First-principles data

InY5N6 (space group P2/m) | r2SCAN | directionally averaged hole effective mass (harmonic mean): 0.450 m_e
B1 NaF, biaxial ε∥ = +1.6%, (001) plane | PBEsol+D3(BJ) | directionally averaged hole effective mass (harmonic mean): 2.312 m_e | elastic strain energy: 2.054 meV/atom | average in-plane stress (tensile positive): 2.033 GPa